r2SCAN+rVV10 predicts that substitutional rhenium on the aluminum site (ReAl) in ordered AlSb$_{0.5}$As$_{0.5}$ (space group P$\bar{4}$m2) (ordered phase of the alloy) (remark: this charge state isn't settled) has a rhenium Bader net charge at a total defect charge of +1 of 0.27 e.